First-principles data

A neutral Rh antisite on the Sc site (Rh_Sc) (8-fold site) in Sc-Rh-Cu compound Sc₃Rh₄Cu [R-3m] (pure-element reservoirs, 32-atom supercell) was studied in MACE-MPA-0 (machine-learned potential), where its formation enthalpy equals 2.79 eV.
A neutral As antisite on the Ga site (As_Ga) (site 2 of 8) in Ga₈P₅As₃ [R3m] (48-atom simulation cell) was studied in HSE06, where its calculated largest eigenvalue gap in the neighborhood of the Fermi level equals 0.783 eV and its calculated E_LUMO − E_HOMO equals 0.783 eV.
Within r2SCAN, the Ru-Pt-Ni compound Ru₃Pt₂Ni [Cm] is found to have a V/N of 13.7 Å^3/atom.
the Fe-Pt-Ni compound Fe₄Pt₅Ni₄ [I4/m] was studied in EAM (force field), where its Voigt–Reuss–Hill shear modulus equals 44.23 GPa, its modulus of elasticity (Hill average) equals 123.3 GPa, its C11 equals 222.1 GPa, its C12 equals 162.3 GPa, its C13 equals 185.2 GPa and its C33 equals 260.0 GPa.
The (11-20) facet of CoPtNiSi₃ (cobalt platinum nickel silicide) [R3m] (7.4 Å thick layer) was studied in BLYP (remark: doubtful: the cells may differ in a second way, such as a distortion that only some of them made, so their differences needn't come from the stated change), where its N(E) within ~0.2 eV of E_F equals 0.533 states/eV per atom.
Within r2SCAN, LaBiTe (lanthanum bismuth telluride) [Pnma] is found to have a V/N of 33.3 Å^3/atom.
Within TM, Pt₃TeSe₄S [Cm] (remark: doubtful: it includes the strain energy of another functional's geometry) is found to have a mixing enthalpy with respect to Cm Pt₃TeS₅ and Cm Pt₃TeSe₅ of 2.646 meV atom⁻¹.
Ge-site Mg (Mg_Ge) in Mn₂CoGe (manganese cobalt germanide) [F-43m] (substituted fraction x = 1/8) was studied in r2SCAN, where its substitution energy equals 0.31 eV.
In₅P₂As₃(100) surface [I-4m2] (4.2 Å thick layer) was studied in r2SCAN, where its surface energy per unit area equals 0.51 J/m^2.
The (001) facet of YbPtGe (ytterbium platinum germanide) [Pnma] (3.7 Å thick layer) was studied in r2SCAN (remark: doubtful), where its N(E) within ~0.2 eV of E_F equals 3.184 states/eV per atom.
Within PET-OMAD-S (machine-learned potential), the Sc-Ir-Cu compound Sc₃Ir₂Cu [P4/mmm] is found to have a bulk modulus B of 129 GPa.
the Zr-Au-Ga compound Zr₆AuGa [Pm-3] was studied in HSE12, where its N(E) within ~0.4 eV of E_F equals 0.596 states/eV per atom.
SrMgGe (strontium magnesium germanide) [Pnma] was studied in r2SCAN, where its calculated minimum direct band gap equals 0.326 eV.
An atomically thin sheet of Na₂HfI₆ (sodium hafnium iodide) [R-3] (2 monolayers) was studied in r2SCAN+D3(BJ), where its electron affinity χ equals 4.03 eV.
The (110) facet of Mn-Fe-Ga compound Mn₂FeGa [F-43m] (8.0 Å thick layer) was studied in r2SCAN (remark: doubtful: it includes the strain energy of another functional's geometry), where its surface energy per unit area equals 1.82 J/m^2.
Within r2SCAN, Ca₆Mg₃Cu₁₀Au₂Ga₉ [C2] (intermediate pair) is found to have a N(E) within ~0.4 eV of E_F of 0.441 states/eV per atom and a pair association energy (negative favors association) of 0.018 eV.